{"formula": "Li-Mg-Ga compound LiMg6Ga3", "sg": "P63mc", "xc": "PBEsol", "bulk modulus K [GPa]": 43}
{"formula": "LiHo2O3 (lithium holmium oxide)", "sg": "Immm", "xc": "r²SCAN", "bulk modulus K [GPa]": 166}